First-principles data

At the DD-PBE0 on HSE06 geometries level, the N_O–Cu_Zn center in B4 ZnO (q = -1, S = 1/2, approximately C_3v symmetry) shows a N↑ − N↓ summed over all Cu atoms of 0.68 electrons, a N↑ − N↓ summed over all N atoms of 0.19 electrons, a N↑ − N↓ summed over all O atoms of 0.10 electrons and a N↑ − N↓ summed over all Zn atoms of 0.03 electrons. At the DD-PBE0 on HSE06 geometries level, a Cu_Ge center in rutile GeO2 (space group P4_2/mnm, No. 136) (charge state -2, total spin 1/2, point group close to C2h) shows a N↑ − N↓ summed over all Cu atoms of 0.80 electrons, a N↑ − N↓ summed over all Ge atoms of 0.00 electrons and a N↑ − N↓ summed over all O atoms of 0.20 electrons.